Simulation summary

compound; space group; functional; cell volume per atom [Å^3/atom]
Mo1 O4 W1; Cmmm; DFT (PBE); 11.2